DFT results

| crystal | case | method | remark | result |
|---|---|---|---|---|
| amorphous SiO2 with 4.1 OH per nm², carrying the product of O-H* + MoCp2H2 → O-MoH(C5H5)2* + H2 | reaction MoH(C5H5)2* + H2 → MoH2(C5H5)2* + H* (with that H on an atom that held the fragment, and then MoC10H12 leaves to the gas), 1.45 nm² cell, gas at 10 Pa | transition-state theory on r²SCAN+rVV10 | not checked against measurements; an approximate top, which may be no true saddle; an upper limit; one patch of a glass that a learned potential made; the precursor's own reaction is doubtful; the slab has a lower form | base-10 logarithm of the per-site net rate in s⁻¹ at 150 °C, assuming no competing reactions -10.2; base-10 logarithm of the per-site net rate in s⁻¹ at 250 °C, assuming no competing reactions -7.6; base-10 logarithm of the per-site net rate in s⁻¹ at 350 °C, assuming no competing reactions -5.8; base-10 logarithm of the per-site net rate in s⁻¹ at 450 °C, assuming no competing reactions -4.5 |
| a-MoO3 surface (4.1 OH nm⁻²) representing the native oxide of molybdenum | reaction O-H* + Ru(EtCp)2 → O-Ru(EtCp)* + EtCpH (Ru(EtCp)2 = bis(ethylcyclopentadienyl)ruthenium) at a full inhibitor layer of pyridine (bound by pyridine → C5H4N* + H*; 2.0 per nm²), less one molecule per cell,, supercell area 1.46 nm², p_gas = 10 Pa | transition-state theory on HSE06-D3(BJ)//r²SCAN+rVV10 | not checked against measurements; a structure isn't fully relaxed; from a constrained structure, not a true saddle; one patch of a glass that a learned potential made; with estimated vibrations | base-10 logarithm of the per-site net rate in s⁻¹ at 150 °C, assuming no competing reactions -12.7; base-10 logarithm of the per-site net rate in s⁻¹ at 250 °C, assuming no competing reactions -9.4; base-10 logarithm of the per-site net rate in s⁻¹ at 350 °C, assuming no competing reactions -7.3 |
| bare Rh(111) slab | reaction MoO2Cl2 → MoO2Cl* + Cl* at a full inhibitor layer of butanethiol (bound by BuSH → C4H9S* + ½ H2; 7.0 per nm²), less one molecule per cell,, supercell area 0.99 nm², p_gas = 10 Pa | transition-state theory on rev-vdW-DF2//r²SCAN+rVV10 | not checked against measurements; its electronic state is in doubt; r2SCAN+rVV10's magnetism here may be an artefact; the product can fall back, so it assumes a further step that takes 1 s; the reference layer relaxed to a lower form; with estimated vibrations | base-10 logarithm of the per-site net rate in s⁻¹ at 250 °C, assuming no competing reactions -25.9; base-10 logarithm of the per-site net rate in s⁻¹ at 400 °C, assuming no competing reactions -23.1; base-10 logarithm of the per-site net rate in s⁻¹ at 550 °C, assuming no competing reactions -21.3 |
| bare cubic TaN(100), distorted | reaction [C2H3O2]* + Ta(NMe2)5 → NMe2* + [C2H3O2]Ta(NMe2)4* (Ta(NMe2)5 = pentakis(dimethylamido)tantalum) at a full inhibitor layer of acetic acid (bound by AcOH → C2H3O2* + ½ H2; 5.2 per nm²), less one molecule per cell,, supercell area 1.54 nm², p_gas = 10 Pa | transition-state theory on r²SCAN+rVV10 | not checked against measurements; from a constrained structure, not a true saddle; other bonds change too; the ideal slab's distortion is peculiar to this cell; with estimated vibrations | base-10 logarithm of the per-site net rate in s⁻¹ at 150 °C, assuming no competing reactions -27.9; base-10 logarithm of the per-site net rate in s⁻¹ at 250 °C, assuming no competing reactions -23.6; base-10 logarithm of the per-site net rate in s⁻¹ at 350 °C, assuming no competing reactions -20.7 |